{"formula": "Li4SrAs2", "sg": "R-3m", "xc": "hybrid DFT (HSE06)", "calculated max. energy gap near E_F [eV]": 1.492, "calculated HOMO-LUMO gap [eV]": 1.492}
{"formula": "MgTiN2(10-10) slab", "sg": "R-3m", "case": "6.1 Å slab", "xc": "MGGAC", "electron work function [eV]": 4.42}
{"formula": "Ir2AuZn4", "sg": "Cmmm", "case": "Zn-site Ga (11-fold site), sublattice concentration 1/16", "xc": "DFT (r2SCAN)", "density of electronic states g(E) within roughly 0.4 eV on either side of the Fermi level [states/eV per atom]": 0.258}
{"formula": "Cs2KRhF6(110) slab", "sg": "Fm-3m", "case": "9.6 Å slab", "xc": "hybrid DFT (HSE06)", "IP [eV]": 6.03}